Simulation summary

According to r2SCAN-D4//PBE0-D3(BJ), the gas-phase reaction Ta(NEt2)5 + HF → TaF(NEt2)4 + HNEt2 (remark: not checked against measurements) has a ΔH_rxn at 298 K of -130.8 kJ mol⁻¹.